[PBEsol] Mg3Te2S (Cc, monoclinic), +1.5% biaxial strain in the (001) plane (remark: without LO-TO splitting): top optical phonon = 309 cm⁻¹
[HSE06+D3] Bi2STeI2 (P3m1, trigonal) (remark: without LO-TO splitting): top optical phonon = 229 cm⁻¹